Calculated properties

Q: What does CCSD(T) with measured sublimation enthalpies and rev-vdW-DF2's formation energy of the solid give for the reaction Ni(Me-amd)2(g) + 11 AlH(CH3)2(g) → NiAl3(s) + 2 Al(Me-amd)(CH3)2(g) + 6 Al(CH3)3(g) + 11/2 H2(g) (Me-amd: N,N'-dimethylacetamidinate)?
A: The reaction enthalpy at 298 K is -10.21 eV.

Task: estimate the CCSD(T) with measured sublimation enthalpies and rev-vdW-DF2's formation energy of the solid result for the reaction 7 AlH3(N(CH3)3)(g) + 3 [CuCl]3(g) → Cu9Al4(s) + 3 AlCl3(g) + 7 N(CH3)3(g) + 21/2 H2(g).
Answer: reaction enthalpy at 298 K -10.44 eV